Computed values

InGaZnO₄ glass, reaction Zn-O + H2 → Zn-H + H-O of one molecule with one Zn-O bond, lowest found in a search over such bonds by PBE0-D3(BJ) on r²SCAN+rVV10 geometries (remark: the same calculation in r2SCAN+rVV10 missed its lab check on reaction energies; a learned potential made the glass; the search is unsure in glasses with a metal; reducing the cations instead may be far more favourable; includes a lasting rearrangement of the glass) → net reaction energy E_rxn (reference: molecule in vacuum and empty glass matrix, negative values favorable) -0.36 eV
Al(CH₃CH(CH₂)CH₃)2F* → Al(CH₃CH(CH₂)CH₃)2* + F* step on Al-terminated ZrAl₃(110) in the D0₂₃ (tI16) structure by RPBE//rev-vdW-DF2 (remark: this method puts whole depositions too far uphill) → reaction energy with each species adsorbed separately 0.14 eV
TiSi₂O₆ glass, reaction Si-O + NH3 → Si-NH2 + H-O of one molecule with one Si-O bond, lowest found in a search over such bonds by r²SCAN+rVV10 (remark: this method missed its lab check on reaction energies; a learned potential made the glass; the search is unsure in glasses with a metal; includes a lasting rearrangement of the glass) → net reaction energy E_rxn (reference: molecule in vacuum and empty glass matrix, negative values favorable) -0.82 eV
the reaction Rh(cyclo[C(CH2)CHCHCHCH])(chd)* → Rh(chd)* + cyclo[C(CH2)CHCHCHCH]* on Rh(100), chd: 1,3-cyclohexadiene by optB88-vdW//rev-vdW-DF2 (remark: this method puts whole depositions too far uphill; an adsorbate's ring lies on the surface, and has nearly left its metal) → reaction energy with each species adsorbed separately -0.15 eV
loss of one H atom from adsorbed CHCHNH to the Co/Si-terminated CoSi₂(110) surface, leaving CHCHN* and H* by rev-vdW-DF2 (remark: not checked against measurements) → reaction energy with each species adsorbed separately 0.26 eV
the reaction Ir(cod)(Cp)* + O* → Ir(cyclo[CCHCHCHCH])(cod)* + OH* on Ir(211), cod: 1,5-cyclooctadiene by optB88-vdW//rev-vdW-DF2 (remark: this method puts whole depositions too far uphill; an adsorbate's ring lies on the surface, and has nearly left its metal) → reaction energy with each species adsorbed separately -1.03 eV
otherwise clean Ge(001)-(2×1) surface, reaction PH* → P* + H* (decomposition of an adsorbed fragment; the group's H moves to a surface Ge atom that is bonded to its site) bridging neighbouring atoms of two dimers in one row (Ge and Ge), 2.56 nm² cell by r²SCAN+rVV10 (remark: not checked against measurements; the surface rearranged as it relaxed) → reaction energy to the product, at the best site found -0.26 eV
the reaction CH3C(C)CH* → CH2C(C)CH* + H* on Al/Cu-terminated θ-CuAl2(101) by optB88-vdW//rev-vdW-DF2 (remark: not checked against measurements) → reaction energy with each species adsorbed separately 0.47 eV
reaction SiO* → O* + Si* on Si-terminated tetragonal MoSi2(112) precovered with 14.5 O per nm², 1.24 nm² cell by r²SCAN+rVV10//rev-vdW-DF2 (remark: not checked against measurements; the surface itself rearranges; the layer rearranges into a higher form than its reference, and a lower one may exist; the layer has a lower arrangement that the search missed; may include a further rebuilding of the surface) → reaction energy with each species adsorbed separately -0.06 eV
β-Si₃N₄(0001) terminated with 6.0 NH₂/nm² and 6.0 NH/nm², etch step (*N)2SiF2 + HBr(g) → (*N)SiBrF2 + *NH (HBr breaking the Si-N back bond; once the site has reacted with 1 HF; the site also has a dative bond to *NH2), 1.50 nm² cell by RPBE//r²SCAN+rVV10 (remark: not checked against measurements; other bonds change too) → energy change of reaction from isolated reactants to product, best site found -0.76 eV
α-cristobalite SiO₂(101) surface with 4.9 single silanol groups/nm², reaction Mg-O-H* + Sn(NMe2)4 → Mg-O-Sn(NMe2)3* + HNMe2 (next cycle's ligand exchange; following O-H* + MgCp2 → O-Mg(C5H5)* + CpH and then O-Mg(C5H5)* + H2O → O-Mg(OH)* + CpH; the grafted Mg is bonded to two O and one OH of the surface), 1.63 nm² cell by r²SCAN+rVV10 (remark: not checked against measurements; the reference surface relaxed to a lower form; the starting fragment isn't quite the equation's) → net energy change from isolated reactants to isolated products -1.55 eV, pre-desorption reaction energy E_rxn (vs. separated reactants) -2.63 eV, desorption energy of the gaseous byproduct 1.08 eV
clean Ge(001) 2×1, reaction Pb (adatom) + Ge (top layer) → Pb (top layer) + Ge (adatom) (an adatom's exchange into the top layer), 2.56 nm² cell by RPBE//r²SCAN+rVV10 (remark: not checked against measurements) → energy of the products relative to the reactants 0.24 eV
a-SiCN:H with 21 at.% H (modeled as Si₄₆N₃₂C₂₆H₂₈), reaction Si-H + HBr → Si-Br + H2 of one molecule with one Si-H bond, lowest found in a search over such bonds by r²SCAN on r²SCAN+rVV10 geometries (remark: the same calculation in r2SCAN+rVV10 missed its lab check on reaction energies; the glass is a bond-switching model; this glass's gap and easiest reactions may be those of defects) → reaction energy E_rxn (w.r.t. the isolated molecule and bare glass, by-product outgassed, negative if downhill) -0.91 eV
Ta(110) with 0.8×10¹⁴ F/cm² on its terrace, etch step *TaF + *F → TaF2(g) (the Ta is an adatom, and takes F from the terrace), 1.23 nm² cell by rev-vdW-DF2//r²SCAN+rVV10 (remark: not checked against measurements; its electronic state is in doubt) → reaction energy to the adsorbed products, before desorption -0.46 eV
GeSe₂ glass, reaction Ge-Se + NH3 → Ge-NH2 + H-Se of one molecule with one Ge-Se bond, at one 2.35 Å bond picked as typical, with the attacked Ge bonded to 4 Se, and the leaving Se to 2 Ge at an angle of 107° to the bond by r²SCAN+rVV10 (remark: this method missed its lab check on reaction energies; a learned potential made the glass) → net reaction energy E_rxn (reference: molecule in vacuum and empty glass matrix, negative values favorable) 0.76 eV
cleavage of the Al(C₂H₅)–acac bond of adsorbed Al(C₂H₅)(acac) on the Al-terminated (101̄1) surface of Ni₂Al₃, acac: acetylacetonate by optB88-vdW//rev-vdW-DF2 (remark: this method puts whole depositions too far uphill) → reaction energy with each species adsorbed separately 0.27 eV
reaction Ru(C2H5)Cp(CO)2* + O* → Ru(C2H4)Cp(CO)2* + OH* on Ru(10-11) by RPBE//rev-vdW-DF2 (remark: this method puts whole depositions too far uphill; a ligand is bound by another atom than usual; an adsorbate's ring lies on the surface, and has nearly left its metal) → reaction energy with each species adsorbed separately -0.99 eV
H-Si(100) surface (2×1, 1 H on each dimer atom), etch step (*Si)2(*SiH)CH + F2(g) → (*Si)(*SiH)CHF + *SiF (F2 breaking the C-Si back bond; C in place of the reacting Si atom), 1.18 nm² cell by rev-vdW-DF2//r²SCAN+rVV10 (remark: not checked against measurements) → energy of reaction (infinitely separated reactants to product) -4.68 eV, net energy change from non-interacting reactants to product at the preferred site among those tested -4.92 eV
HfSiO₄ glass, reaction Si-O + CH3OH → Si-OCH3 + H-O of one molecule with one Si-O bond, at one 1.6 Å bond picked for a low transition state, with the attacked Si bonded to 4 O, and the leaving O to 2 Si at an angle of 130° to the bond by r²SCAN on r²SCAN+rVV10 geometries (remark: the same calculation in r2SCAN+rVV10 missed its lab check on reaction energies; a learned potential made the glass; the search is unsure in glasses with a metal; the molecule splits at another bond first; the attacked bond doesn't fully break) → net reaction energy E_rxn (reference: molecule in vacuum and empty glass matrix, negative values favorable) -0.35 eV
reaction Al(CH3CH(CH2)CH3)2* + Ni(tmeda)Cl2* → Al(CH3CH(CH2)CH3)2Cl* + Ni(tmeda)Cl* on Al-terminated NiAl(100), tmeda: tetramethylethylenediamine by r²SCAN+rVV10//rev-vdW-DF2 (remark: this method puts whole depositions too far uphill) → reaction energy with each species adsorbed separately -0.02 eV
NH₃* → NH₂* + H* on EtCp-precovered Mo(110) (2.3 EtCp/nm²), 1.75 nm² cell by rev-vdW-DF2 (remark: not checked against measurements) → reaction energy with each species adsorbed separately -1.13 eV
PSG with a 1:8 P:Si atomic ratio (modeled as Si₃₂P₄O₇₄), reaction P-O + CH3OH → P-OCH3 + H-O of one molecule with one P-O bond, at one 1.56 Å bond picked as typical, with the attacked P bonded to 4 O, and the leaving O to 1 P and 1 Si at an angle of 124° to the bond by r²SCAN on r²SCAN+rVV10 geometries (remark: the same calculation in r2SCAN+rVV10 missed its lab check on reaction energies; the glass is a bond-switching model; the search may have missed a lower form) → net reaction energy E_rxn (reference: molecule in vacuum and empty glass matrix, negative values favorable) 1.60 eV
reaction NH* → H* + N* on Al/Cu-terminated η2-CuAl(001) (axes b < c < a) by rev-vdW-DF2 (remark: not checked against measurements) → reaction energy with each species adsorbed separately 0.52 eV
fluorinated α-Al₂O₃(0001) with 15.3 F/nm², ligand transfer F* + SnCl4 → Cl* + SnFCl3, which hands Cl to a top Al atom (originally bonded to 3 O and 3 F), 1.37 nm² cell by rev-vdW-DF2//r²SCAN+rVV10 (remark: not checked against measurements; a surface atom is also pulled from its site) → energy of the adsorbed product state with respect to the separated reactants 2.00 eV
Hf₂Si₂O₅N₂ glass, reaction Si-O + HCl → Si-Cl + H-O of one molecule with one Si-O bond, at one 1.6 Å bond picked for a low transition state and for a low product, with the attacked Si bonded to 3 O and 1 N, and the leaving O to 1 Si and 1 Hf at an angle of 137° to the bond by r²SCAN+rVV10 (remark: this method missed its lab check on reaction energies; a learned potential made the glass; other bonds change too; the search is unsure in glasses with a metal; the attacked bond doesn't fully break) → net reaction energy E_rxn (reference: molecule in vacuum and empty glass matrix, negative values favorable) -0.20 eV
HCN* → CH* + N* on Si-terminated NbSi₂(101̄2) with 2.0 N nm⁻² preadsorbed, 1.53 nm² cell by RPBE//rev-vdW-DF2 (remark: not checked against measurements; the surface itself rearranges; the search may have missed a lower arrangement of the layer) → reaction energy with each species adsorbed separately -0.74 eV
TeO₂ glass, reaction Te-O + H2O → Te-OH + H-O of one molecule with one Te-O bond, lowest found in a search over such bonds by PBE0-D3(BJ) on r²SCAN+rVV10 geometries (remark: the same calculation in r2SCAN+rVV10 missed its lab check on reaction energies; a learned potential made the glass; the attacked bond doesn't fully break) → net reaction energy E_rxn (reference: molecule in vacuum and empty glass matrix, negative values favorable) -0.67 eV
Br transfer from adsorbed SiBrI to the Si/Ti-terminated C54-TiSi₂(131) surface (unit cell with a < b < c) to give SiI* and Br* by rev-vdW-DF2 (remark: not checked against measurements; a bond is so stretched that an adsorbate may be little more than its pieces) → reaction energy with each species adsorbed separately -0.53 eV
SiH₂SiH₂(ads) → 2 SiH₂(ads) on Mo₃Si(110) (Si-terminated) with a preadsorbed Cl coverage of 4.4 nm⁻², 1.35 nm² cell by RPBE//rev-vdW-DF2 (remark: not checked against measurements) → reaction energy with each species adsorbed separately -0.28 eV
PtI₂(ads) → PtI(ads) + I(ads) on the Pt(111) surface by r²SCAN+rVV10//rev-vdW-DF2 (remark: this method puts whole depositions too far uphill) → reaction energy with each species adsorbed separately -0.11 eV
ring opening of adsorbed cyclo[CCHCHCHCHCH] to adsorbed CHCHCHCHCHC on the mixed Al/Ru-terminated RuAl(110) surface by r²SCAN+rVV10//rev-vdW-DF2 (remark: not checked against measurements; the slab's lower magnetic state isn't used) → reaction energy with each species adsorbed separately -0.21 eV
reaction Ta((CH3)3CN)(HN(CH3)2)N* → Ta((CH3)3CN)N* + HN(CH3)2* on N-terminated ε-TaN(10-11) by rev-vdW-DF2 (remark: this method puts whole depositions too far uphill) → reaction energy with each species adsorbed separately -0.10 eV